First-principles data

Compound & Space group & Theory & Electric field gradient Vzz at Nb [×10²¹ V/m²] & EFG asymmetry parameter η at the Nb site & Magnitude of CQ(Nb) [MHz] & Highest-frequency Nb NQR line [MHz] \\
\hline
Nb2Co7 & Fmmm & r²SCAN & -2.81 & 0.08 & 21.8 & 3.62 \\